## Cd$_3$S$_2$Sb$_3$Sc$_3$Se (space group Cm, #8)
BEEF-vdW results
CBM effective mass: 0.22 m_0